Simulation summary

compound  symmetry  case  theory  result  observed
KRhP  P4/nmm  -  vdW-DF3-opt2  density 3.70 g/cm³; energy above competing phases -13 meV/atom; states at Fermi level 0.57 per eV per atom  -
Pd(NO3)2  P21/c  -  r²SCAN+rVV10  density 3.63 g/cm³; energy above competing phases -32 meV/atom; cohesive energy 3.81 eV/atom  -
arsenopyrite-type cobalt diantimonide  -  -  r²SCAN  density 8.34 g/cm³; energy above competing phases 36 meV/atom; cohesive energy 3.36 eV/atom; states at Fermi level 0.11 per eV per atom  density 8.34 g/cm³ (300 K)
rhombohedral hafnium nitride iodide  R3̄m, No. 166  -  r²SCAN+rVV10  density 8.57 g/cm³; energy above competing phases 41 meV/atom; cohesive energy 5.95 eV/atom  -
Hg2GeO4  I41/a  -  r²SCAN+rVV10  density 8.78 g/cm³; cohesive energy 3.43 eV/atom  -
macedonite (PTO)  -  -  r²SCAN+rVV10  density 7.95 g/cm³; energy above competing phases -42 meV/atom; cohesive energy 5.90 eV/atom  density 7.9 g/cm³ (single crystal)
Cu2HfI6  C2  -  r²SCAN+rVV10  density 6.01 g/cm³; energy above competing phases 38 meV/atom; cohesive energy 3.25 eV/atom  -
orthorhombic SnMo₅  Cmcm, No. 63  no spin  r²SCAN  density 9.64 g/cm³; cohesive energy 5.16 eV/atom; states at Fermi level 0.537 per eV per atom  -
NiAs-type magnesium polonide  -  -  r²SCAN+rVV10  density 6.80 g/cm³; energy above competing phases 16 meV/atom; cohesive energy 2.85 eV/atom  density 6.7 g/cm³ (NiAs type, calculated from lattice parameters)
orthorhombic NiMgP  Pnma, No. 62  -  r²SCAN  density 4.70 g/cm³; energy above competing phases 22 meV/atom; cohesive energy 3.90 eV/atom; states at Fermi level 0.42 per eV per atom  -
beta-strontium cyanamide  R3̄m, No. 166  -  r²SCAN+rVV10  density 3.12 g/cm³; energy above competing phases -391 meV/atom; cohesive energy 5.82 eV/atom  -
rhombohedral lithium hexafluorobismuthate  R3̄, No. 148  -  r²SCAN+rVV10  density 5.45 g/cm³; energy above competing phases -107 meV/atom; cohesive energy 3.58 eV/atom  -
cubic PtLaSb  F4̄3m, No. 216  -  r²SCAN  density 9.47 g/cm³; energy above competing phases 43 meV/atom; cohesive energy 5.35 eV/atom  -
monoclinic V₂LaK₃O₈  C2/m, No. 12  -  r²SCAN  density 3.37 g/cm³; energy above competing phases 29 meV/atom; cohesive energy 5.53 eV/atom  -
tetragonal Na₅Rb₂O₂Cl₃  I4/mmm, No. 139  -  r²SCAN  density 2.67 g/cm³; cohesive energy 3.10 eV/atom  -
cubic Sn₂Cu₇S₈  F4̄3m, No. 216  -  r²SCAN  density 4.86 g/cm³; energy above competing phases 56 meV/atom; cohesive energy 3.73 eV/atom; states at Fermi level 0.34 per eV per atom  -
TlCaCl3  Cmcm  -  r²SCAN+rVV10  density 4.22 g/cm³; energy above competing phases -19 meV/atom; cohesive energy 3.89 eV/atom  TlCaCl3 (phase not stated): density 3.77 g/cm³
cubic AcGaO₃  Pm3̄m, No. 221  -  r²SCAN  density 9.33 g/cm³; cohesive energy 5.94 eV/atom  -
SmOsSi3  I4mm  -  r²SCAN  density 8.02 g/cm³; energy above competing phases 21 meV/atom; states at Fermi level 0.34 per eV per atom  -
hexagonal WTaSi₄  P6₄22, No. 181  -  r²SCAN  density 9.54 g/cm³; energy above competing phases 42 meV/atom; cohesive energy 6.11 eV/atom; states at Fermi level 0.22 per eV per atom  -
orthorhombic Zn₄Cu₂Ni₂La₃  Immm, No. 71  -  PBEsol  density 7.65 g/cm³; states at Fermi level 0.67 per eV per atom  -
tetragonal PdCs₂I₄  P4/mmm, No. 123  -  r²SCAN+rVV10  density 4.26 g/cm³; energy above competing phases 33 meV/atom; cohesive energy 2.80 eV/atom  -
BaCaSi  Pnma  -  r²SCAN+rVV10  density 3.49 g/cm³; energy above competing phases -38 meV/atom; cohesive energy 3.64 eV/atom  -
orthorhombic silicon disulfide  Pmna, No. 53  -  r²SCAN  density 2.08 g/cm³; energy above competing phases 14 meV/atom; cohesive energy 4.27 eV/atom  SiS2 (Ibam): density 2020 kg/m³ (298 K), cohesive energy 4.21 eV per atom (heats of formation)
rhombohedral KSbB₂O₆  R3̄, No. 148  -  r²SCAN  density 3.68 g/cm³; energy above competing phases -19 meV/atom; cohesive energy 5.47 eV/atom  -
cubic CsSrBr3  Pm-3m  -  r²SCAN  density 3.60 g/cm³; energy above competing phases 21 meV/atom; cohesive energy 3.57 eV/atom  -
orthorhombic Ga₅ZnLa₃Sr  Amm2, No. 38  -  r²SCAN  density 5.83 g/cm³; cohesive energy 3.57 eV/atom; states at Fermi level 0.557 per eV per atom  -
Y2PtGa  Amm2  -  r²SCAN  density 8.05 g/cm³; energy above competing phases 38 meV/atom; cohesive energy 5.21 eV/atom; states at Fermi level 0.79 per eV per atom  -
LaAuSi  P-6m2  -  r²SCAN+rVV10  density 8.69 g/cm³; energy above competing phases 13 meV/atom; cohesive energy 5.21 eV/atom; states at Fermi level 0.56 per eV per atom  -
double perovskite CaSr₂TeO₆  -  -  r²SCAN  density 5.23 g/cm³; energy above competing phases -39 meV/atom; cohesive energy 5.12 eV/atom  -
cubic Ru₂TiSc  Fm3̄m, No. 225  -  r²SCAN+rVV10  density 8.10 g/cm³; energy above competing phases -4 meV/atom; cohesive energy 6.33 eV/atom; states at Fermi level 0.49 per eV per atom  -
pyrochlore cadmium pyroantimonate  -  -  r²SCAN+rVV10  density 7.12 g/cm³; energy above competing phases -56 meV/atom; cohesive energy 4.17 eV/atom  -